Computed values

Compound, Symmetry, Method, Calculated E_g [eV]
MgTaReZn, "F-43m, cubic", GGA-PBEsol, 0.00